Computed values

Compound; Space group; Method; Result
SrSc2B2O7; R32, rhombohedral; MACE-MPA-0 (machine-learned potential); "polycrystalline shear modulus in the Voigt-Reuss-Hill approximation 19.33 GPa; Hill Young's modulus EH 53.11 GPa; elastic stiffness constant C11 102.4 GPa; elastic stiffness constant C12 46.63 GPa; elastic stiffness constant C13 48.03 GPa; elastic stiffness constant C33 148.0 GPa"
Sn7Si; P3m1, trigonal; GFN1-xTB (tight binding); "polycrystalline shear modulus in the Voigt-Reuss-Hill approximation 17.73 GPa; Hill Young's modulus EH 48.23 GPa; elastic stiffness constant C11 83.87 GPa; elastic stiffness constant C12 49.74 GPa; elastic stiffness constant C13 37.72 GPa; elastic stiffness constant C33 99.80 GPa"
GeSi2; Imma, orthorhombic; PBEsol; "polycrystalline shear modulus in the Voigt-Reuss-Hill approximation 57.97 GPa; Hill Young's modulus EH 141.8 GPa"
NaLiCu2O4; P-1, triclinic; MACE-MPA-0 (machine-learned potential); "polycrystalline shear modulus in the Voigt-Reuss-Hill approximation 36.05 GPa; Hill Young's modulus EH 92.06 GPa; Poisson's ratio (Hill) 0.277; longitudinal acoustic velocity (polycrystalline average) 5.311 km s⁻¹; transverse sound velocity vt of the polycrystalline aggregate 2.951 km s⁻¹; Debye characteristic temperature from elastic data 438.9 K"